DFT results

We ran r²SCAN on the (100) surface of Sn5Se5S (C2/m) (12.2 Å film) and found that its work function φ is 5.27 eV. We ran GGA-PBEsol on Al₃Ge₂Sc₃Zn (P-62m) and found that its average volume per atom is 17.3 Å³ per atom. We ran r²SCAN+D3(BJ) on ordered GaSe₀.₂₅S₀.₇₅ (P-6m2) and found that its calculated maximum gap around the Fermi energy is 1.745 eV and its calculated energy gap between occupied and unoccupied states is 1.745 eV. We ran r²SCAN on ordered Sr₀.₅Ca₀.₅S (I4₁/amd) (remark: doubtful) and found that its electron effective mass m* is 0.42 m0. We ran r²SCAN on TaSiC2 (Cm) and found that its closest atom–atom distance is 1.838 Å. We ran vdW-DF2 on a neutral Zn vacancy in Sc3Cu2Zn (P-3m1) (36-atom cell, from the pure elements) (remark: doubtful: it includes the strain energy of another functional's geometry) and found that its energy of formation is 1.30 eV. We ran PET-OMAD-S (machine-learned potential) on the v_{Au}⁰ defect (site 4 of 5) in Au₁₅Pt (P-6m2) (supercell of 32 atoms, under gold-rich conditions) and found that its energy of formation is 0.60 eV. When AlCNSi(11-20) (P3m1) (7.7 Å thin film) is calculated with r²SCAN, the IP is 5.28 eV. We ran HSE12s on the Bi_{Te} defect (site 2 of 3) in a sheet of Hf₂S₃TaTe₃ (1 in every 9 substituted) and found that its electronic DOS in a window of about ±0.4 eV centered on the Fermi energy is 0.333 states/eV per atom. When the v_{Se}⁰ defect (site 4 of 6) in MoSe₆TaW (Cm) (27 atoms per supercell) is calculated with DFT-LDA, the electronic DOS in a window of about ±0.4 eV centered on the Fermi energy is 0.418 states/eV per atom. We ran GGA-PBEsol on Ir₃Mn(11-20) (P-6m2) (5.4 Å thin film) (remark: doubtful) and found that its average nearest-neighbor distance is 2.531 Å, its film thickness (nucleus to nucleus) is 3.885 Å and its closest atom–atom distance is 2.488 Å. We ran r²SCAN+SOC on the Sb_{Al} defect (6-fold site) in delta-Al₃Ni₂ (1 in every 18 substituted) and found that its electronic DOS in a window of about ±0.4 eV centered on the Fermi energy is 0.246 states/eV per atom. When the Au_{Cd} defect in CdGe₂O₅ (P-1) (1 in every 4 substituted) is calculated with r²SCAN+rVV10 (remark: doubtful: it includes the strain energy of another functional's geometry), the ΔE_sub is 4.12 eV. We ran HSE on a neutral H interstitial in SnSi13 (I-4m2) (28-atom cell) and found that its calculated maximum gap around the Fermi energy is 0.465 eV and its calculated energy gap between occupied and unoccupied states is 0.000 eV. We ran HSE on the Se_{O} defect (3-fold site) in monoclinic hafnium molybdate (C2/c) (1 in every 32 substituted) and found that its cell parameter a is 11.46 Å, its length of lattice vector b is 8.174 Å, its c-axis length is 7.597 Å, its mean nearest-neighbor distance dNN of the dopant site is 2.406 Å and its atomic volume change ΔΩ/Ω0 is 5.074 %. We ran r²SCAN on ordered Ta₀.₈Nb₀.₂W (P4/mmm) and found that its electronic DOS in a window of about ±0.2 eV centered on the Fermi energy is 0.693 states/eV per atom. When the v_{Al}⁰ defect in AlPt₅ (P-62m) (36 atoms per supercell) is calculated with HSE, the electronic DOS in a window of about ±0.4 eV centered on the Fermi energy is 0.805 states/eV per atom. We ran GGA-PBEsol on the (100) surface of NbRu3 (I4/mmm) (5.8 Å film) and found that its electronic DOS in a window of about ±0.2 eV centered on the Fermi energy is 1.386 states/eV per atom. When a neutral Al-on-P antisite (site 1 of 2) in Al3NP2 (P63mc) (48-atom cell, from the pure elements) is calculated with GGA-PBEsol (remark: doubtful), the energy of formation is 3.57 eV. When the Zn_{Ni}⁰ defect (site 1 of 2) in Ni₆SnZn (P-6m2) (24 atoms per supercell) is calculated with HISS (remark: doubtful), the electron spin polarization in an energy window around EF is -6.58 % and the total magnetization of the cell is 10.43 μB. When the N_{O} defect in AuBiOS (Cmme) (12.5% N-doped) is calculated with v2-sregTM, the electronic DOS in a window of about ±0.4 eV centered on the Fermi energy is 0.137 states/eV per atom. When the (100) surface of YPdBi2 (P4/nmm) (6.9 Å film) is calculated with r²SCAN (remark: doubtful), the electronic DOS in a window of about ±0.2 eV centered on the Fermi energy is 0.730 states/eV per atom. We ran r²SCAN on Cd₂Hg₄Se₉Te₃Zn₆ (Fmm2) and found that its formation energy per atom is -0.55 eV/atom. We ran r²SCAN on the Liᵢ⁰ defect in Br₆GeSbTl (P312) (27-atom supercell, elemental reference states) and found that its energy of formation is -0.89 eV.